Simulation summary

| formula | space group | functional | zero-frequency birefringence at the independent-particle level | zero-frequency IPA refractive index n(0) |
|---|---|---|---|---|
| Y2Zr3N6 | C2/m | r2SCAN with independent particles and HSE06's gap, at long wavelengths | 0.087 | 2.85 |